First-principles data

When a Zn atom (bonded to 4 O; 2.37 Å from the defect) at interstitial H (charge +1; as a hydroxyl; nearest metals Zn at 2.4 Å, Zn at 2.4 Å, Zn at 2.4 Å, Ga at 2.4 Å and In at 2.7 Å) in amorphous InGaZnO4 of low density (5.53 g/cm³) is calculated with HSE06 on r2SCAN geometries (remark: such values missed their lab check; a learned potential made the glass), the ⁶⁷Zn quadrupole coupling constant (C_Q) is 25.7 MHz.